Simulation summary

Task: estimate the RPBE ΔSCF on r2SCAN+rVV10 geometries result for a C atom (bonded to H, N and C; one of 2 alike) of gaseous pyrrole (isolated molecule).
Answer: core-level C 1s binding energy (from the vacuum level, calibrated to one measured line) 290.67 eV and core-level C 1s binding-energy shift (relative to C bonded to 4 H in gaseous CH4) -0.17 eV

Q: What does HSE06 ΔSCF on r2SCAN+rVV10 geometries give for a C atom (in CH3O2; bonded to 2 H and 2 O) of reacted HCOOH (turned into CH3O2 (with H from the slab, on Si)) on H/Si0.5Ge0.5(100)-(2×1) with two H per dimer, one on each atom (at a coverage of 0.82/nm²) (remark: one random arrangement of the alloy; other products may be lower)?
A: The core-level C 1s binding energy (from the vacuum level of the adsorbate-free surface, calibrated to one measured line) is 292.55 eV.

Task: estimate the r2SCAN ΔSCF on r2SCAN+rVV10 geometries result for a C atom (in C6H13S; bonded to 2 H, C and S) of reacted HexSH (split into C6H13S (on Mo) and H (on Mo)) on clean Mo(110) surface (at a coverage of 0.89/nm²) (remark: its lab check passed, but had no case like this; other products may be lower).
Answer: core-level C 1s binding energy (from the Fermi level, calibrated to one measured line) 284.96 eV

Task: estimate the PBEsol ΔSCF on r2SCAN+rVV10 geometries result for a C atom (bonded to H and 2 C, and to O of the surface) of intact adsorbed benzene on 0.25 ML O(fcc)/Ir(111)-(2×2) (at a coverage of 0.98/nm²) (remark: its lab check passed, but had no case like this; a bond of the surface opens).
Answer: core-level C 1s binding energy (from the Fermi level, calibrated to one measured line) 285.47 eV

Q: What does HSE06 ΔSCF on r2SCAN+rVV10 geometries give for a C atom (in C4H11N2, which has no bond to the surface; bonded to 3 H and N; one of 2 alike) of reacted N,N'-dimethylacetamidine (turned into C4H11N2 (with H from the slab, with no bond to the surface)) on α-cristobalite SiO2(101) with 4.9 Q³ silanols/nm² (at a coverage of 0.61/nm²) (remark: its lab check passed, but had no case like this; other products may be lower)?
A: The core-level C 1s binding energy (from the vacuum level of the adsorbate-free surface, calibrated to one measured line) is 292.07 eV.

Q: What does HSE06 ΔSCF on r2SCAN+rVV10 geometries give for a C atom (bonded to 3 H and C; one of 5 alike) of gaseous trimethoxo(pentamethylcyclopentadienyl)titanium (Ti(C5Me5)(OMe)3) (isolated molecular species)?
A: The core-level C 1s binding energy (from the vacuum level, calibrated to one measured line) is 290.41 eV and the core-level C 1s binding-energy shift (relative to C bonded to 4 H in gaseous CH4) is -0.43 eV.

Task: estimate the r2SCAN ΔSCF on r2SCAN+rVV10 geometries result for a C atom (in C2H8NSi; bonded to 3 H and N; one of 2 alike) of reacted SiH3(NMe2) (split into C2H8NSi (on Co and Si) and H (on Co and Si)) on clean CoSi2(111) surface with Si–Co–Si trilayer termination (at a coverage of 0.91/nm²) (remark: its lab check passed, but had no case like this; other products may be lower).
Answer: core-level C 1s binding energy (from the Fermi level, calibrated to one measured line) 285.61 eV

Q: What does RPBE ΔSCF on r2SCAN+rVV10 geometries give for a C atom (in C2CoNO3; bonded to O and Co, and to Rh of the surface; one of 2 alike) of reacted Co(CO)3(NO) (split into C2CoNO3 (on Rh) and CO (on Rh)) on bare Rh(111) (coverage 1.01 per nm²) (remark: its lab check passed, but had no case like this; other products may be lower)?
A: The core-level C 1s binding energy (from the Fermi level, calibrated to one measured line) is 285.47 eV.

Q: What does r2SCAN ΔSCF on r2SCAN+rVV10 geometries give for a C atom (in C5H7O2; bonded to O and 2 C, and to N of the surface) of reacted acetylacetone (enol) (split into C5H7O2 (on Al and N) and H (on N)) on clean (10-10) surface of AlN (at a coverage of 1.08/nm²) (remark: its lab check passed, but had no case like this; other products may be lower)?
A: The core-level C 1s binding energy (from the vacuum level of the adsorbate-free surface, calibrated to one measured line) is 291.55 eV.

Task: estimate the HSE06 ΔSCF on r2SCAN+rVV10 geometries result for a C atom (bonded to 3 H and B; C-B 1.61 Å) of intact adsorbed BMe3 on am-Al2O3 with a surface OH concentration of 7.2 per nm² (at a coverage of 0.90/nm²) (remark: its lab check passed, but had no case like this; one small patch, and a learned potential made the glass; the surface is metastable, as it has a lower form).
Answer: core-level C 1s binding energy (from the vacuum level of the adsorbate-free surface, calibrated to one measured line) 288.12 eV

Q: What does HSE06 ΔSCF on r2SCAN+rVV10 geometries give for a C atom (bonded to 2 H, N and C; one of 4 alike) of intact adsorbed Hf(NEtMe)4 on (-111)-oriented monoclinic HfO2 after surface hydroxylation (2.3 × 10¹⁴ terminal and 2.3 × 10¹⁴ bridging OH groups/cm²) (at a coverage of 0.76/nm²) (remark: its lab check passed, but had no case like this)?
A: The core-level C 1s binding energy (from the vacuum level of the adsorbate-free surface, calibrated to one measured line) is 290.25 eV.

Q: What does r2SCAN ΔSCF on r2SCAN+rVV10 geometries give for a C atom (bonded to 3 F and C; C-F 1.32 to 1.41 Å, C-C 1.52 Å) of intact adsorbed hexafluoroacetylacetone (enol) on clean (001)-oriented C54 TiSi2 surface (at a coverage of 0.64/nm²) (remark: its lab check passed, but had no case like this; the thin slab distorts; the surface is metastable, as it has a lower form)?
A: The core-level C 1s binding energy (from the Fermi level, calibrated to one measured line) is 292.31 eV.